First-principles data

We ran MACE-MPA-0 (machine-learned potential) on Hf3N4 (hafnium(IV) nitride) [C2/m] and found that its ΔHf is -1.7 eV/atom.
When Au2AgZn intermetallic [P4/mmm] (external pressure of 6 GPa) is calculated with vdW-DF2, the atomic volume is 18 Å3/atom.